DFT results

r2SCAN predicts that Zr$_{3}$NiO in #63 has a total magnetic moment per atom of 0.00 Bohr magnetons per atom.
rev-vdW-DF2 predicts that SbAs4 in R-3m has a total magnetic moment per atom of 0.00 Bohr magnetons per atom.
r2SCAN gives Na2LiVO4 in I-4 a total magnetic moment per atom of 0.00 Bohr magnetons per atom.
r2SCAN gives WRe$_{2}$Se$_{4}$ in #2 a total magnetic moment per atom of 0.00 Bohr magnetons per atom.
r²SCAN+rVV10 predicts that BiScO$_{2}$Br$_{2}$ in #51 has a total magnetic moment per atom of 0.00 Bohr magnetons per atom.
r2SCAN predicts that Rb$_{4}$SrZnO$_{4}$ in #23 has a total magnetic moment per atom of 0.00 Bohr magnetons per atom.
HSE06+D3 gives Li$_{2}$ThAs$_{2}$ in #164 a total magnetic moment per atom of 0.00 Bohr magnetons per atom.
r²SCAN+D4 predicts that Te2SeO7 in P-1 has a total magnetic moment per atom of 0.00 Bohr magnetons per atom.
r2SCAN gives CuHg$_{4}$ in #229 a total magnetic moment per atom of 0.00 Bohr magnetons per atom.
r2SCAN predicts that VWP in #62 has a total magnetic moment per atom of 0.00 Bohr magnetons per atom.
r2SCAN gives Cu$_{4}$SiS$_{4}$ in #205 a total magnetic moment per atom of 0.00 Bohr magnetons per atom.
r²SCAN+rVV10 predicts that TaNb$_{2}$Te$_{2}$ in #139 has a total magnetic moment per atom of 0.00 Bohr magnetons per atom.
r2SCAN predicts that Pb$_{3}$BiCuSnTe$_{6}$ in #173 has a total magnetic moment per atom of 0.00 Bohr magnetons per atom.
r2SCAN gives CuTi$_{2}$N$_{3}$ in #166 a total magnetic moment per atom of 0.00 Bohr magnetons per atom.
r²SCAN+rVV10 predicts that BeP$_{2}$O$_{6}$ in #96 has a total magnetic moment per atom of 0.00 Bohr magnetons per atom.
r2SCAN gives ScRh$_{6}$Ir$_{2}$ in #71 (remark: the magnetic order is undecided) a total magnetic moment per atom of 0.12 Bohr magnetons per atom.
r²SCAN+D4 gives LuBiS$_{2}$I$_{2}$ in #59 a total magnetic moment per atom of 0.00 Bohr magnetons per atom.
r2SCAN gives La₂Y₂OsI₄ in C2/c a total magnetic moment per atom of 0.00 Bohr magnetons per atom.
r2SCAN predicts that NaTlO$_{2}$ in #166 has a total magnetic moment per atom of 0.00 Bohr magnetons per atom.
r2SCAN gives Rb$_{2}$TlSn$_{3}$F$_{9}$ in #38 a total magnetic moment per atom of 0.00 Bohr magnetons per atom.
r2SCAN predicts that Sr$_{2}$Ca$_{2}$SnS$_{5}$ in #12 has a total magnetic moment per atom of 0.00 Bohr magnetons per atom.
r2SCAN predicts that PtInAl in #64 has a total magnetic moment per atom of 0.00 Bohr magnetons per atom.
r2SCAN predicts that Mg$_{4}$Al$_{4}$Si$_{3}$ in #71 has a total magnetic moment per atom of 0.00 Bohr magnetons per atom.
r²SCAN+rVV10 predicts that K4Br3Cl in Pm-3m has a total magnetic moment per atom of 0.00 Bohr magnetons per atom.
PBE gives Ti2NbZnC in P4/mmm a total magnetic moment per atom of 0.00 Bohr magnetons per atom.
r²SCAN+rVV10 predicts that La$_{5}$B$_{2}$N$_{6}$ in #12 has a total magnetic moment per atom of 0.00 Bohr magnetons per atom.
r²SCAN+rVV10 gives OsB in #187 a total magnetic moment per atom of 0.00 Bohr magnetons per atom.
r²SCAN+rVV10 gives Nb6RhPd in Pm-3 a total magnetic moment per atom of 0.00 Bohr magnetons per atom.
r2SCAN predicts that Ni2PdCd2Zn in P4/mmm has a total magnetic moment per atom of 0.00 Bohr magnetons per atom.
r²SCAN+rVV10 predicts that LaPS in #11 has a total magnetic moment per atom of 0.00 Bohr magnetons per atom.
PBEsol gives HBO2 in P21 a total magnetic moment per atom of 0.00 Bohr magnetons per atom.
r²SCAN+rVV10 predicts that Ca$_{3}$AsN in #62 has a total magnetic moment per atom of 0.00 Bohr magnetons per atom.